Computed values

Within r2SCAN+rVV10, the Ga1 In1 N2(001) surface (I-42d, No. 122) (remark: may be polar) is found to have an E_surf of 2.50 J/m².

Within r2SCAN meta-GGA, a neutral V vacancy in V2Ru3Si (Cmmm) (V-rich) is found to have a defect formation enthalpy ΔHf of 0.89 eV.

MgZrO3 (R3c) (start: r²SCAN) was studied in G0W0@r2SCAN, where its minimum direct G0W0 band gap (r2SCAN starting point) equals 7.22 eV and its minimum direct gap minus fundamental gap from G0W0 on top of r2SCAN equals 0.00 eV.

As measured, Fe2O3 (R-3c) has an ordered moment of 5 μB (α, corundum, for Fe, approximate, neutron diffraction) and a saturation magnetisation of 0.00314 T (hematite (α), approximate, weak ferromagnetism). hematite (iron sesquioxide) was studied in r2SCAN+rVV10, where its highest magnetic moment on any atom equals 3.69 μB, its saturation magnetization equals 0.00 T and its energy advantage of parallel spin alignment over the best alternative arrangement equals -407.9 meV per magnetic atom.